Within WC, barium lead titanium oxide (Ba4PbTi5O15) [P4/mmm, No. 123] (remark: doubtful: it includes the strain energy of another functional's geometry) is found to have a formation energy of -3.02 eV/atom.
Within PBE+U, Mn7SbO12 [Cm, No. 8] is found to have a formation energy of -1.92 eV/atom.